Simulation summary

When the aqueous cleavage of the Si-O bond of Si(OH)2-O in the ring Si(OH)2O(SiH2O) (a cluster model of strained SiO2) by H3PO4 with H3O⁺ (3 further explicit waters, etchant at 1 mol/L, its parts already together, associative path) is calculated with ωB97M-V/SMD//B3LYP-D4 (remark: this method missed its lab check), the effective activation Gibbs energy at 25 °C (maximum rise above the lowest preceding minimum, reactants included) is 33.1 kJ/mol and the log10 of the per-bond transition state theory rate in s⁻¹ at 25 °C with 1 M preformed etchant complex is 7.0.

We ran RPBE on r²SCAN geometries on Na migration by the vacancy mechanism in MoP (P-6m2) (on Mo's site, paired with a vacancy of Mo) (remark: not checked against measurements; a structure wasn't relaxed in its final electronic state) and found that its impurity–vacancy binding energy (positive if attractive) is 0.23 eV.

When a Zn atom (neighbours O at 1.92, 1.95, 1.99 and 2.12 Å; nearest metal Ga at 2.87 Å; 2.28 Å from the defect) at an O vacancy with one H 2.2 Å away (charge 0; as H on metal; the missing O was bonded to 4 Zn; the metals nearest to the vacant site are Zn at 1.5 Å, Zn at 2.3 Å, Zn at 2.9 Å, Zn at 3.1 Å and Zn at 3.2 Å) in amorphous In-Ga-Zn oxide (In:Ga:Zn = 1:1:4) is calculated with DFT-r2SCAN (remark: a learned potential made the glass; it may ionize in a larger cell; this form is never the stable one in HSE06), the integrated s spin density within the atom's PAW sphere is 0.003 electrons, the atomic p spin population (PAW sphere) is 0.004 electrons and the d-projected spin population within the atomic PAW sphere is 0.007 electrons.

When an Ag-for-Ti substitution (AgTi) in rhombohedral barium titanate (atoms exchanged with reservoirs of the pure elements) is calculated with rev-vdW-DF2 with HSE06 band edges (remark: not checked against measurements), the defect formation enthalpy with the Fermi energy at midgap is 9.99 eV and the preferred defect charge q with the electron chemical potential at mid-gap is -2 e.